Computed values

YCuGa5 (space group P4/mmm, #123) was studied in MACE-MPA-0 (machine-learned potential), where its min. optical phonon freq. at Γ (imag. as negative) equals 55.07 cm-1.
Within DFT (r2SCAN), Ba2IrZnO6 (space group Fm-3m) (+1% biaxial strain in the (001) plane) (remark: not the ground state) is found to have a min. optical phonon freq. at Γ (imag. as negative) of 110.0 cm-1.
Within DFT (r2SCAN), PbCdSnS3 (space group P3m1, #156) (under biaxial strain of -0.75% in the (0001) plane) is found to have a min. optical phonon freq. at Γ (imag. as negative) of 46.08 cm-1.
Within PET-OMat-S (machine-learned potential), Mo3Rh (space group Fm-3m) is found to have a min. optical phonon freq. at Γ (imag. as negative) of -96.00 cm-1.
Within hybrid DFT (HSE06), Cr6AlGe (space group Pm-3, #200) (constrained to the Mo6AlGe lattice) is found to have a min. optical phonon freq. at Γ (imag. as negative) of 121.8 cm-1.
Within DFT (PBEsol), ZrTiAs2 (space group P-6m2, #187) is found to have a min. optical phonon freq. at Γ (imag. as negative) of 105.6 cm-1.
Ba2MnTeO6 (space group Fm-3m) (+1.5% biaxial strain in the (001) plane, other dimensions held) was studied in DFT (PBEsol) (remark: not the ground state), where its min. optical phonon freq. at Γ (imag. as negative) equals 91.49 cm-1.
Within SevenNet-0 (machine-learned potential), Cr2CSn (space group P63/mmc) is found to have a min. optical phonon freq. at Γ (imag. as negative) of 59.29 cm-1.